Computed values

| compound | space group | theory | result |
|---|---|---|---|
| orthorhombic Ga2BaTe4 | Cccm, orthorhombic | r²SCAN+rVV10 shifted to the HSE06 gap | long-wavelength refractive index 2.75; high-frequency dielectric constant 7.59; n(589 nm) 3.17; static electronic birefringence 0.273; birefringence at 589 nm 0.364; direct absorption onset at α = 1 μm⁻¹ 2.40 eV |
| KNaMoO4 | P21/m | r2SCAN | effective mass m_n* for electrons 17° away from the a axis 3.6 m_0; effective mass of electrons along the crystallographic b axis 6.5 m_0; electron m* at 17° relative to the a–b plane normal 8.7 m_0 |
| rhombohedral Ni2FeTi3P6O24 | R3, rhombohedral | r²SCAN+U | EFG tensor eigenvalue V_zz for Fe -17.8 ×10²¹ V/m²; asymmetry parameter of the electric field gradient at Fe 0.00 |
| monoclinic Hg2BaRb2S4 | C2/m, monoclinic | HSE06 | calculated energy gap 2.1 eV |
| α-iron tetraphosphide | P21/c, monoclinic | r2SCAN | elastic stiffness constant C44 151 GPa; elastic stiffness constant C55 142 GPa; elastic stiffness constant C66 145 GPa; elastic stiffness constant C15 -1.9 GPa; elastic stiffness constant C25 13.1 GPa; elastic stiffness constant C35 -7.9 GPa |
| tetragonal CuPdNb | I4mm, tetragonal | r2SCAN | CIE 1976 lightness 83; a* coordinate in CIELAB color space 2; b* coordinate in CIELAB colour space 8; CIELAB chroma C* 9 |
| triclinic Ra3Si2B6O16 | P-1, triclinic | r2SCAN | NN B–O separation 1.33 Å; NN Si–O separation 1.62 Å; NN Ra–O separation 2.76 Å |
| orthorhombic KAgCmTe3 | Cmcm, orthorhombic | r²SCAN+rVV10 | occupied Cm 5f band center relative to the Fermi level -2.96 eV; Te 5s PDOS per atom integrated over occupied states 1.8; band center ε_5s − E_F of occupied Te states -10.29 eV; Te 5p PDOS per atom integrated over occupied states 4.6; band center ε_5p − E_F of occupied Te states -1.65 eV |